1. Si (Fd-3m), Fe interstitial at the Lomer dislocation, Burgers vector 1/2⟨110⟩, line along ⟨110⟩, glide plane (001), core structure: 5/7 ring, one defect per 15.4 Å of line: HSE06 on r2SCAN geometries (remark: the same calculation in r2SCAN missed its lab check; the crystal between the cell's cores is strongly sheared) binding energy to the dislocation (positive = attractive) at a Fermi level 0.23 eV above the VBM 0.20 eV, binding energy to the dislocation (positive = attractive) at a Fermi level 0.93 eV above the VBM 0.16 eV
2. GaAs (F-43m), As_Ga at the Ga core of the 30° Shockley partial dislocation, Burgers vector 1/6⟨112⟩, line along ⟨110⟩, glide plane (111), core structure: glide set, with its core atoms paired along the line, one defect per 16.0 Å of line: DFT-r2SCAN (remark: this method missed its lab check in Si) binding energy to the dislocation in charge state 0 (positive = attractive) 1.00 eV
3. SiC (P63mc), substitutional Sn on the Si site at the C core of the basal 30° Shockley partial dislocation, 4H polytype, Burgers vector 1/3⟨1-100⟩, line along ⟨11-20⟩, glide plane (0001), core structure: glide set, with its core atoms paired along the line, one defect per 12.3 Å of line: HSE06 on r2SCAN geometries (remark: the same calculation in r2SCAN missed its lab check in Si) binding energy to the dislocation (positive = attractive) at a Fermi level 0.46 eV above the VBM 0.78 eV, binding energy to the dislocation (positive = attractive) at a Fermi level 2.39 eV above the VBM 1.09 eV